With r²SCAN, we obtain for TaNbO5 (Pnma) an electron effective mass mn* (density of states) of 1.2 mₑ, a Nc at 300 K of 3.2e+19 cm⁻³, an E_CB2 − E_CB1 of 0.01 eV, a mh* of 3.1 mₑ, a density of states effective mass of holes of 6.7 mₑ and a valence band effective density of states Nv at 300 K of 4.3e+20 cm⁻³.
Calculations on Cs6H5I (C2/m) with r2SCAN+rVV10 yield a minimum cesium–hydrogen bond distance d_min of 2.96 angstrom and a minimum cesium–iodine bond distance d_min of 3.65 angstrom.
With r²SCAN, we obtain for rhombohedral KYbS2 (R-3m) a zz component of the K electric-field-gradient tensor in its principal axis system of -2.02 ×10²¹ V/m², an asymmetry parameter of the electric field gradient at K of 0.00, a K quadrupolar coupling constant CQ (absolute value) of 2.95 MHz, a highest-frequency K NQR line of 1.48 MHz, a zz component of the S electric-field-gradient tensor in its principal axis system of 1.66 ×10²¹ V/m² and an asymmetry parameter of the electric field gradient at S of 0.06.
Calculations on Cs2Pb3F8 (C2/m) with r²SCAN yield a per-atom electron population of the occupied Cs(5p) states of 6.0, an occupied Cs 5p band center relative to the valence band maximum of -6.23 eV, a per-atom electron population of the occupied Pb(6s) states of 1.9, an occupied Pb 6s band center relative to the valence band maximum of -4.89 eV, a per-atom electron population of the occupied Pb(6p) states of 0.7 and an occupied Pb 6p band center relative to the valence band maximum of -3.34 eV.
Calculations on C11H15Cl2NO2 (P21) with r2SCAN+rVV10 yield an average volume per atom of 9.8 Å³/atom.
With r²SCAN, we obtain for orthorhombic Eu3Ga8 (Immm) a per-atom electron population of the occupied Eu(5d) states of 1.6, a Eu 5d-band center vs. EF (occupied states) of -2.82 eV, a per-atom electron population of the occupied Eu(4f) states of 6.8, a Eu 4f-band center vs. EF (occupied states) of -0.31 eV, a per-atom electron population of the occupied Ga(4s) states of 1.0 and a Ga 4s-band center vs. EF (occupied states) of -6.69 eV.
With GW (G₀W₀@r2SCAN), we obtain for tetragonal ZnTiN2 (I-42d) a computed smallest valence-to-conduction band separation at the same k-point of 3.74 eV, a quasiparticle weight at the valence band maximum of 0.75, a Z_CBM of 0.77, a computed Eg (with SOC) of 2.89 eV and a computed minimum direct band gap with spin-orbit coupling of 3.73 eV.
With r2SCAN+rVV10, we obtain for monoclinic Sr2CaAl2As4 (C2/m) a Pugh's ratio B/G of 1.68, a longitudinal wave speed cL of 4.60 km/s, a transverse wave speed cT of 2.65 km/s, a mean sound speed of 2.94 km/s, a Debye temperature θD of 300 K and a minimum lattice contribution to the thermal conductivity of 0.65 W/mK.